Simulation summary

Task: estimate the HSE result for the gold interstitial in baddeleyite-type HfO2 (charge 0, spin 1/2, about C1 symmetry, nucleus: Hf with 7 O at 2.03 to 2.29 Å, 4.39 Å from the atom with the most spin) (remark: hardly checked against measurements for such a metal; this charge is never the stable one; the isotropic part lacks core polarization).
Answer: isotropic ¹⁷⁷Hf hyperfine coupling a 28.8 MHz and axial ¹⁷⁷Hf hyperfine coupling b (A∥ = a + 2b) 1.51 MHz